Calculated properties

monoclinic InGaZnO4 (P2/m), H_i-O_i pair, Ga and Zn ordered in rows, charge +1, on the O site with 1 Ga at 1.94 Å and 3 In at 2.21 to 2.23 Å, atom: Zn with 4 O at 1.91 to 1.99 Å, 3.6 Å from the defect by PBEsol ΔSCF on r²SCAN geometries (remark: such values missed their lab check, which had only other elements) -> ΔBE(Zn 2p) vs. defect-free bulk 0.58 eV
elementary step cyclo[C(CCH)CCHCHCHCH]* → cyclo[CCCHCHCHCH]* + CHC* over Ru(10-15) by RPBE//rev-vdW-DF2 (remark: not checked against measurements) -> reaction energy with each species adsorbed separately -0.23 eV
gaseous MoF3Cl2 by ωB97M-V//PBE0-D3(BJ) -> ground-state 2S+1 2
zinc-blende SiGe, Si_i defect, an ordered alloy, charge 0, C1 symmetry, local vibrational mode: the 2nd highest of 4 by HSE06 at r²SCAN's lattice -> harmonic vibrational frequency (64-site supercell, single k-point) 454 1/cm
CH3Br(ads) on TiSi2(021) (C49 structure, Si termination, a < c < b) by rev-vdW-DF2 -> d(Br_ads–Ti_surf), shortest 2.80 Å, r(C–H) within the adsorbate 1.09 Å, r(C–Br) within the adsorbate 2.02 Å
nitrided SiO2 on Si(001), Si atom (bonded to 2 O at 1.62 to 1.64 Å and 2 N at 1.72 to 1.74 Å; 1.2 Å into the amorphous SiO2 from the interface) in a stack by r²SCAN ΔSCF on HSE06 geometries (remark: atoms' shifts narrowly missed their lab check; one small model of the interface; the frozen core made Si's shifts 12% too large in test molecules; includes this model's interface dipole) -> Si 2p binding energy shift relative to the average inside the Si layer 3.33 eV
F adatom overlayer on Co/Si-terminated CoSi2(110), 1.21 nm² cell by harmonic free energies on optB88-vdW//rev-vdW-DF2 (remark: not checked against measurements; rough, and ignores reactions; a lower bound, as no denser layer was counted) -> coverage in equilibrium with 10 Pa of F2 at 200 °C 17.3 per nm², coverage in equilibrium with 10 Pa of F2 at 300 °C 17.3 per nm², coverage in equilibrium with 10 Pa of F2 at 400 °C 17.3 per nm²
layered hexagonal phase of AlN containing calcium at 25% and silicon at 25% of the cation sites, constrained to stay flat, stress-free, one quasi-random Al24Ca12Si12N48 cell by DFT (r2SCAN) (remark: not checked against measurements) -> E − E_wz 324.3 meV per formula unit